Calculated properties

According to Meep, on r2SCAN, tetragonal CaGaN (P4/nmm) has a wire grid polarizer contrast ratio at 193 nm of 19.2 dB and a wire grid polarizer transmission (193 nm) of 27 %.
According to the Boltzmann equation for a metal (r2SCAN, scaled by Ziman's formula, with PBEsol's spin-orbit correction), tetragonal La₄GeTe₃ (I4/mmm) (spin-orbit: if heavy) has a phonon contribution to the electrical resistivity at 77 K (Ziman formula) of 5.81 μΩ·cm.
According to r2SCAN meta-GGA, MgGa5O8 (F-43m) has a width of the transparency window above the lowest plasmon of 0.12 eV, a width of the spectral range with hyperbolic behavior of 0.00 eV, a CIELAB chroma C*ab of 36, a L* of 30, a redness (a*) of 34 and a b* value of 13.
According to r2SCAN meta-GGA, cubic KSr₃Nb₄O₁₂ (Im-3m) has an average volume per atom of 13.1 Å³ per atom.
At the HSE06 hybrid DFT level, CuGaGeS4 (I-4) (remark: with a line 92% as strong at 366 cm⁻¹) shows a ν (strongest IR line, HSE06) of 318 cm-1.
At the r2SCAN meta-GGA level, orthorhombic SrCu₅Al₇(010) surface (Imm2) shows a surface formation energy of 1.23 J/m².
At the r2SCAN meta-GGA level, monoclinic CaRuO₄ (P2/c) shows a magnetic moment of 0.00 Bohr magnetons per atom.
According to an optimally tuned hybrid (PBE-based), tetragonal Cu₂CdSiSe₄ (I-42m) has a tuned fraction of short-range exact exchange of 27.6 % and a quadratic spread of the Wannier function used to tune the functional of 0.71 Å².
According to r2SCAN+rVV10, monoclinic Bi₃ScSe₆ (P2₁/m) has a r2SCAN phonon thermal conductivity in the a direction at 300 K from Boltzmann transport theory of 0.51 W m-1 K-1, a κL along b at 300 K (r2SCAN, phonon BTE) of 0.94 W m-1 K-1, a c-axis κ_lat at 300 K from first-principles Boltzmann transport (r²SCAN) of 0.40 W m-1 K-1, a Λ50 at 300 K (phonon BTE, r2SCAN) of 5.6 nm, an isotopically pure average lattice thermal conductivity at 300 K (r2SCAN, BTE) of 0.63 W m-1 K-1 and a τ_4ph⁻¹/τ_tot⁻¹ for heat-carrying modes (r2SCAN-BTE, T = 300 K) of 10.0 %.
At the r2SCANh level, orthorhombic NdGaO₃ (remark: 4f moments left out) shows a magnetic moment of 0.00 Bohr magnetons per atom.
At the r2SCAN meta-GGA level, orthorhombic UTcC₂ (Pnma) shows a proportion of the positive part of the thermal expansion coefficient α at 300 K cancelled by phonons with Grüneisen parameter γ < 0, from the r2SCAN functional of 0.00 %, a mean linear thermal expansion coefficient at 300 K within the full quasi-harmonic approximation (r2SCAN) of 6.1 ×10⁻⁶ K⁻¹ and an E·⟨αL⟩² (⟨αL⟩ from r2SCAN at T = 300 K) of 12.2 J/(m³ K²).
At the linear response in r2SCAN level, orthorhombic HoNiGe₃ (Cmmm) shows a total EPC strength of 0.46.
According to r2SCAN+rVV10, orthorhombic Ba₃BiBr₂ (Immm) has a crystal density of 5.45 g/cc, an E_hull (compound itself excluded from the hull) of 26 meV atom⁻¹, an atomisation energy per atom of 3.80 eV per atom and a DOS(EF) of 0.39 per eV per atom.
According to r2SCAN meta-GGA, tetragonal Hf₂ZrGe₂(100) surface (P4/mbm) has a work function Φ of 3.67 eV.
At the r2SCAN meta-GGA level, triclinic Ba₃Al₃N₅ (P-1) shows a formation enthalpy of -1.17 eV per atom.
According to r2SCAN+D4, perfluoropentacene (C₂₂F₁₄) has a formation enthalpy of -0.67 eV per atom.
According to r2SCAN+rVV10, tetragonal AgGa₃As₂Te₂ (P-4m2) has a magnetic moment of 0.00 Bohr magnetons per atom.
According to r2SCAN meta-GGA, tetragonal RuIr₄ (I4/m) has an average volume per atom of 14.1 Å³ per atom.
At the r2SCAN meta-GGA level, monoclinic Sc₄GeTe₃ (P2/c) shows an imaginary part of the interband dielectric function averaged over 800–2500 nm of 10.2, a spectrally averaged (700–1350 nm) volume-normalised absorption of a small nanosphere in water of 8.9 μm² per μm³ and a spectrally averaged (400–700 nm) volume-normalised absorption of a small nanosphere in water of 13.6 μm² per μm³.
At the r2SCAN+rVV10 level, orthorhombic Na₂NiS₂(021) surface (Cmc2₁) (spin polarisation off) shows a surface formation energy of 0.60 J/m².
According to r2SCAN meta-GGA, hexagonal Y₃InN₂ (P6₃/mmc) has a spread of the SC gap Δ(k) over the FS (r2SCAN, incl. any SOC correction) of 239 %, an intrinsic London penetration depth of 63 nm, a ξ0 (clean limit, r2SCAN + any SOC correction) of 458 nm, a λ × mean-squared phonon energy from r2SCAN (SOC correction included, if any) of 253 meV² and a logarithmic average phonon frequency ω_log in r2SCAN, including any spin-orbit correction of 10.8 meV.
At the r2SCAN meta-GGA level, monoclinic Ta₂S (C2/m) shows a formation enthalpy of -0.65 eV per atom.
According to isotropic Eliashberg theory in r2SCAN, orthorhombic Ti₃VC₄ (Cmmm) has a Tc (isotropic Migdal–Eliashberg) of 2.7 K.
At the HSE06 hybrid DFT level, orthorhombic HfSnO₄ (Cmmm) shows a theoretical band gap of 4.15 eV.